Calculated properties

cubic HfMn4In [F-43m, cubic] by DFT (r2SCAN) => unscreened plasma energy of free electrons 2.09 eV, lowest plasmon 14.76 eV, plasmonic quality −ε1/ε2 at 633 nm 0.07, sunlight absorbed by an opaque piece 41 %, daylight through a 10 nm film 21 %, mean interband ε2 from 800 to 2500 nm 43